Simulation summary

formula  case  functional  remark  result
hydroxylated (-111) surface of monoclinic ZrO2 with 4.5 bridging OH groups per nm²  C atom (bonded to 3 H and Al; C-Al 1.99 Å) of intact adsorbed AlMe2Cl, coverage 0.75 per nm²  HSE06 ΔSCF on r²SCAN+rVV10 geometries  not checked against measurements; partly dissociated, with a bond stretched by over 18%; a bond of the surface opens  C 1s XPS chemical shift vs. gas-phase Al(CH3)2Cl (its C bonded to 3 H and Al) -1.86 eV
thermal ALD of Mo3Si on Si-terminated Mo3Si(110) using MoH2Cp2 and Si3H8 dosed in that order  doses: 10 Pa for 2 s then 100 Pa for 10 s, with 5 s purges  a mean-field microkinetic model on RPBE//rev-vdW-DF2 (worse than guessing on published processes)  this model missed its lab check; growth from the precursor alone may be false; the model has no sink for the precursor's carbon, so any that stays limits growth; no growth of Mo3Si, with solid C favoured; that may be false, as this functional puts deposition too far uphill  net per-cycle Si growth at 400 °C 0.0065 atoms/nm²